At the harmonic transition-state theory on r2SCAN+rVV10//rev-vdW-DF2 level, the reaction HCl* → Cl* + H* on Mo/Si-terminated tetragonal MoSi2(110) (remark: the same calculation in rev-vdW-DF2 missed its lab check on barriers; the saddle is mainly another motion than the bond's breaking) shows a base-10 logarithm of the forward reaction rate constant in s⁻¹ at 200 °C of 12.9, a base-10 logarithm of the forward reaction rate constant in s⁻¹ at 300 °C of 12.9, a base-10 logarithm of the forward reaction rate constant in s⁻¹ at 400 °C of 12.9, a log10 of the reverse rate constant in s⁻¹ at 300 °C, per site at unit coverages of 2.5 and a log10 of the probability of reaction per surface impingement from the gas at 300 °C of 0.0.
According to transition-state theory on HSE06-D3(BJ)//r2SCAN+rVV10, HfCl4 adsorbed on 4H-SiC(0001) with 1 ML of H (one atop each surface Si) (0.98 nm² slab cell, gas phase at 10 Pa) (remark: not checked against measurements; on the hexagonally stacked one of this polytype's two terraces) has a log10 of the equilibrium fractional coverage by the intact molecule at 250 °C, ignoring reactions of -8.0.
According to HSE06 on r2SCAN geometries, a Zn atom (bonded to 4 O; 3.67 Å from the defect) at an O vacancy holding one H (charge -1; as H on metal; the missing O was bonded to 1 In and 2 Ga; nearest metals Ga at 1.5 Å, Ga at 1.7 Å, In at 2.7 Å, Zn at 3.1 Å and In at 3.5 Å) in amorphous In-Ga-Zn oxide (In:Ga:Zn = 1:3:2) (remark: such values missed their lab check; a learned potential made the glass; metals trap two of the electrons, and in HSE06 such forms are almost never as stable as charge +1) has a ⁶⁷Zn quadrupolar coupling constant C_Q of -31.1 MHz.
According to HSE06, Ru on Sr's site in cubic SrTiO3 (Pm-3m) (remark: a further charge may be stable) has a highest stable charge state of 4 e.
At the HSE06 on r2SCAN+rVV10 geometries level, a free-standing (100) slab of tetragonal (P42/nmc) ZrO2 with 8 cation layers (indices referred to a 3.6 × 3.6 × 5.2 Å cell, 1 × (2 N substituting for 3 O) per 37 Å² surface cell on each side) (remark: not checked against measurements) shows an E_rel of the parent crystal (reference: bulk monoclinic P21/c) of 95.3 meV per cation.
At the PBEsol (partly with r2SCAN force constants) + T-matrix and Boltzmann transport level, a vacancy on O's site in beta-gallia (O site with CN = 4, charge q = 0, directional average) (remark: the same calculation in r2SCAN missed its lab check; a lower structure may have been missed; this charge state may not be the stable one) shows a lattice thermal conductivity (LTC) with 1 × 10^17 defects/cm^3 at T = 300 K of 17.0 W m-1 K-1, a κL at 300 K with 1 × 10¹⁸ defects/cm³ of 16.9 W m-1 K-1, a lattice thermal conductivity κl (300 K, 1e19 defects/cm³) of 16.5 W m-1 K-1, a lattice contribution to the thermal conductivity at 300 K with 1 × 10²⁰ defects per cm³ of 13.9 W m-1 K-1 and a phononic thermal conductivity at 300 K with 1 × 10²¹ defects per cubic centimetre of 7.99 W m-1 K-1.
According to r2SCAN on r2SCAN+rVV10 geometries, a surface Mo atom (bonded to 10 Mo, and to N of the adsorbate; 0.1 Å above the adsorbate-free surface's top heavy atom; one of 2 alike) beside the adsorbed product of the step SiMe3(NMe2) → SiMe3* + NMe2* on adsorbate-free Mo(110) (adsorbate coverage of 0.89 per nm²) (remark: the product may have lower forms) has a ground-state Bader charge of Mo of 0.25 e and a Bader charge of Mo with the core hole (hole charge included) of -0.19 e.
According to rev-vdW-DF2//r2SCAN+rVV10, bis(ethylcyclopentadienyl)ruthenium adsorbed on a full inhibitor layer of pyridine (bound by pyridine → C5H4N* + ½ H2; 4.7 per nm²) on bare W(110) (1.48 nm² cell) (remark: not checked against measurements) has a molecular ΔE_ads (negative for binding) of -0.65 eV.
According to DD-RSH-CAM, an interstitial Ti atom (Ti(i)) in HfO2 (hafnium dioxide) (#137) (remark: a lower state may be missing; less sure for a partly filled d or f shell; this method missed its lab check) has a (+1/0) CTL above the VBM of 5.54 eV and a (+1/0) CTL below the CBM of 1.78 eV.
At the HSE06 on r2SCAN geometries level, an O atom (bonded to 4 In at 2.11 to 2.18 Å) in amorphous In-Zn-O with In:Zn = 1:1 (sample 2, generated by quenching, no defect introduced) (remark: such values missed their lab check; a learned potential made the glass; the sign means little, as η is near 1) shows a C_Q(¹⁷O) of -1.40 MHz.
At the PBEsol at r2SCAN's lattice level, a N–Sb defect pair (N(i)–Sb(Si)) in diamond cubic silicon (Cs geometry, charge q = +1) shows a mean N–Si distance over 3 neighbors of the defect N atom in a 64-site cell with one k-point of 1.747 Å.
According to HSE06-D3(BJ)//r2SCAN+rVV10, the reaction O-H* + HfCl4 → O-HfCl3* + HCl at a full inhibitor layer of aniline (bound by aniline + OH* → C6H6N* + H2O; 4.3 per nm²) on amorphous InGaZnO4 with 6.9 OH per nm² (1.16 nm² cell) (remark: not checked against measurements; from a constrained structure, not a true saddle; one patch of a glass that a learned potential made; the slab has a lower form; the top may be a constrained point on the way into the layer) has a saddle-point energy relative to the isolated reactants of 0.97 eV, an Ea from the adsorbed state of 1.64 eV and a ΔETS, inhibited minus uninhibited surface, each at its best site of 2.86 eV.
According to RPBE//rev-vdW-DF2, Si3H8 adsorbed on Sc/Si-terminated ScSi(010) (axes c < a < b) (remark: the same calculation in rev-vdW-DF2 missed its lab check; some starts fell apart, so it may be short-lived) has an adsorption energy ΔE_ads (exothermic negative) of -0.95 eV and a ΔE_form (ref. SiH4(g) and H2(g)) of -0.75 eV.
According to r2SCAN, Zn substituting for Al at the Σ3 (112)[1-10] symmetric tilt grain boundary in CsCl-type NiAl (4.98 solute atoms per nm²) has a minimum Zn-Ni distance of 2.44 Å, a minimum Zn-Al distance of 2.54 Å, a Bader charge on the zinc solute of -0.01 e and an extra boundary-normal displacement of the grains compared with the clean boundary (positive = expansion) of -0.03 Å.
According to HSE06, an interstitial Ta atom (Ta(i)) in α-gallium(III) nitride (ground-state configuration in each charge state) (remark: the same atoms are lower as another defect; not checked against measurements) has a variation in defect formation energy with Fermi level at the top of the valence band, charge state +3, isotropic volume change of -1.5% of 421 meV, a variation in defect formation energy with Fermi level at the top of the valence band, charge state +3, isotropic volume change of +1.5% of -410 meV, a formation energy at -2% (001) biaxial strain relative to the unstrained crystal, charge state +3, Fermi level at the valence band maximum of 1119 meV, a formation energy at +2% (001) biaxial strain relative to the unstrained crystal, charge state +3, Fermi level at the valence band maximum of -671 meV, a change in defect formation energy at -1% strain under uniaxial stress along [100] for charge state +3, most favorable orientation, Fermi level at the VBM of 294 meV and a change in defect formation energy at +1% strain under uniaxial stress along [100] for charge state +3, most favorable orientation, Fermi level at the VBM of -98 meV.
At the r2SCAN+rVV10 level, the reaction [CHO2]* + HfCl4 → Cl* + [CHO2]HfCl3* at a full inhibitor layer of HCOOH (bound by HCOOH → CHO2* + ½ H2; 6.7 per nm²) on clean copper (111) surface (1.48 nm² supercell) (remark: not checked against measurements) shows a saddle-point energy relative to the isolated reactants of -1.71 eV, an Ea from the adsorbed state of 0.06 eV and a reaction energy to the adsorbed products, relative to the separated reactants of -2.23 eV.